DFT results

formula & functional & remark & supersaturation of the dopant [eV] \\
\hline
10^17.4 cm⁻³ Be-doped GaAs from growth at 600 °C and anion share 0.5 & HSE (33% exact exchange) defect and phase energies with PBEsol corrections in mass action & - & -0.752 \\
GaAs, doped with 10^17.85 cm⁻³ Ge, grown at 1000 °C with anion share 0 and 10^−3.5 bar of hydrogen, annealed at 350 °C & HSE (33% exact exchange) defect and phase energies in mass action & - & -0.993 \\
Na/Be co-doped ZnSe (Na: 10^17.7 cm⁻³, Be: 10^16 cm⁻³, growth temperature: 1000 °C, anion share: 0.9) & HSE (33% exact exchange) defect and phase energies in mass action & - & -0.0237 \\
10^18.3 cm⁻³ Cd-doped GaSe from growth at 900 °C and anion share 1 & HSE06 defect and phase energies in mass-action equilibrium & - & 0.363 \\
CuAlS2 with 10^18 nitrogen dopant atoms per cubic centimetre, synthesized at 950 °C with the anion share set to 1 and the copper share to 0.75 & VASP (PBEsol) & - & 0.633 \\
10^17.8 cm⁻³ Mg-doped InP from growth at 950 °C and anion share 0.7 & HSE (33% exact exchange) defect and phase energies in mass action & - & -0.441 \\
CuGaSe2:Mg,Cl ([Mg] = 10^19 cm⁻³, [Cl] = 10^18.8 cm⁻³) grown at 400 °C (anion share 0.4, Cu share 0.1) & VASP (PBEsol) & - & 0.672 \\
CuGaS2 with 10^18 zinc dopant atoms per cubic centimetre, synthesized at 400 °C with the anion share set to 1 and the copper share to 1 & our DFT code (r²SCAN) & - & -0.443 \\
CuGaS2 grown at 950 °C with copper share 1 and anion share 1, incorporating 40% CuAlS2 and 10^16 potassium dopant atoms per cm³ & VASP (PBEsol) & - & 0.428 \\
CuGaO2 grown in a hydrogen ambient (10^−1 bar, 410 °C, anion share 0.62, Cu share 1) with Mg at a doping level of 10^20.53 cm⁻³ and given a post-growth anneal at 410 °C & our DFT code (r²SCAN) & hydrogen from H2 or its compound with the anion, whichever gives it the lower chemical potential & -0.371 \\
ZnTe doped to 10^18.2 cm⁻³ with arsenic, grown at 500 °C in 10^−1 bar of hydrogen with the anion chemical potential a fraction 0.51 of the way from the anion-poor to the anion-rich limit, and subsequently annealed at 250 °C & HSE (33% exact exchange) defect and phase energies in mass action & - & 0.0892 \\
GaAs, doped with 10^20.21 cm⁻³ Zn, grown at 1000 °C with anion share 0.73 and 10^−1 bar of hydrogen, annealed at 475 °C & HSE (33% exact exchange) defect and phase energies in mass action & - & -0.0672 \\
10^19.1 cm⁻³ Be-doped GaP from growth at 900 °C and anion share 0.35 & HSE (33% exact exchange) defect and phase energies in mass action & - & -0.0700 \\
GaP:Be (10% AlP, [Be] = 10^19 cm⁻³, growth temperature 1000 °C, anion share 0.4) & HSE (33% exact exchange) defect and phase energies in mass action & - & -0.175 \\
GaAs with 20% GaP, doped with 10^19.3 cm⁻³ Be, grown at 1000 °C with anion share 0.57 and 10^−1 bar of hydrogen, annealed at 550 °C & HSE (33% exact exchange) defect energies in mass action & - & -0.432 \\
GaAs incorporating 20% GaP and 10^19.2 magnesium atoms per cm³, grown at 1000 °C with anion share 0.8 under a hydrogen pressure of 10^−1.5 bar and subsequently heat-treated at 375 °C & HSE (33% exact exchange) defect energies in mass action & - & -0.0479 \\
CuScO2, doped with 10^19.9 cm⁻³ Mg, grown at 1100 °C with anion share 1 and copper share 1 and 10^−2 bar of hydrogen, annealed at 775 °C & HSE06 defect energies in mass-action equilibrium & hydrogen from H2 or its compound with the anion, whichever gives it the lower chemical potential & -0.144 \\
CuAlO2 doped with magnesium (10^20.59 atoms/cm³) and silver (10^17.4 atoms/cm³) and grown in 10^−0.5 bar of hydrogen at 1100 °C, copper share 1 and anion share 0.6 & VASP (PBEsol with hybrid band edges) & hydrogen from H2 or its compound with the anion, whichever gives it the lower chemical potential & -0.152 \\
10^17.7 cm⁻³ Cd-doped InSe from growth at 650 °C and anion share 0.78 & HSE06 defect energies in mass action & - & 0.0797 \\